Task: estimate the rev-vdW-DF2 result for the cyclo-CCHCHCHCHCH adsorption structure on W(110).
Answer: d(C_ads–W_surf), shortest 2.12 Å and longest intra-adsorbate C-C bond length 1.48 Å